First-principles data

DFT (r2SCAN) run on Ba3Lu4O9 (R3), (10-14) surface, Lu termination above 2 O, BaO, Lu, O, O, Lu, BaO, 2 O, Lu and BaO and, on the other side, BaO termination above Lu finished: mean surface energy = 1.19 J/m², mean tensile surface stress averaged over directions = 0.8 N/m
r2SCAN+rVV10 with HSE06 band edges run on Bi2Mg2Sr (P-3m1) finished: p type limit above valence band = -0.32 eV, n type limit below conduction band = -0.32 eV
DFT (r2SCAN) run on BiF6Zn (P-31c) finished: nearest neighbours (Zn–F) = 2.00 Å, nearest neighbours (Bi–F) = 2.15 Å
r2SCAN with HSE06 band edges run on BaSi(PO4)2 (C2/m), Si vacancy, in the growth that favours it most (remark: further charges may be stable) finished: formation energy with Fermi level in mid gap = 4.11 eV
DFT (r2SCAN) run on Mg2ZnSeS2 (Cmc21), (010) surface, ending in Mg2ZnSeS2 over Mg2ZnSeS2 finished: outer atoms move out from slab middle (Zn) = -0.54 Å, outer atoms move out from slab middle (S) = 0.09 Å, outer atoms move out from slab middle (Mg) = -0.46 Å, outer atoms move out from slab middle (Se) = 0.18 Å
DFT (r2SCAN) run on RuSSn (P21/c), (11-1) surface, S termination above Sn finished: tensile surface stress averaged over directions = 0.7 N/m
hybrid DFT (HSE06) run on Al5C3N (P63mc), (11-20) surface, Al5C3N termination above Al5C3N, from the bulk band edges finished: ionization potential = 4.69 eV
r2SCAN+rVV10 with HSE06 band edges run on Rb2TbScTe4 (P2/m), Te vacancy, site 2n at 0.28 0.5 0.31, in the growth that favours it most (remark: further charges may be stable) finished: formation energy with Fermi level in mid gap = 0.68 eV
r2SCAN with HSE06 band edges run on zinc blende InN, Zn_In finished: unpaired electrons (charge 0) = 1, unpaired electrons (charge -1) = 0.00
DFT (r2SCAN) run on FeNi2 (C2/m), (001) surface, a half layer of Ni termination above Fe finished: surface energy = 2.69 J/m2
DD-RSH-CAM run on Ag2CdS2Se2Sn (Fmm2), V_Se (remark: further charges may be stable) finished: transition level above valence band (+1/0) = 0.22 eV, transition level below conduction band (+1/0) = 0.99 eV
DFT (r2SCAN) run on tetragonal scheelite BiO4V, (112) surface, O termination above O finished: outer atoms move out from slab middle (O) = -0.17 Å
hybrid DFT (HSE06) run on orthorhombic MgGeN2 (Pna21), Li on Mg's site (remark: further charges may be stable) finished: transition level above valence band (0/-1) = 0.81 eV, transition level below conduction band (0/-1) = 3.34 eV
hybrid DFT (HSE06) run on As2CaH4O8 (P-1), (010) surface, a half layer of H termination above H and O, from the bulk band edges finished: ionization potential = 8.88 eV
DFT (r2SCAN) run on Mo0.25Al0.75P (F-43m), randomly mixed alloy finished: mixing energy = 85.4 meV/atom, interaction parameter = 0.911 eV per shared site, density = 3.05 g/cm³, volume above Vegard's law = 0.0 %
PBE0 run on m-O2Zr, Ga_Zr-Ta_Zr associate finished: metastable transition level above valence band (-1/-2) = 5.59 eV